Calculated properties

* CsRb3Ga4S8 (C2): r²SCAN0 (remark: doubtful: it includes the strain energy of another functional's geometry) excess enthalpy over a mechanical mixture of C2/c CsGaS2 and C2/c RbGaS2 2.231 meV atom⁻¹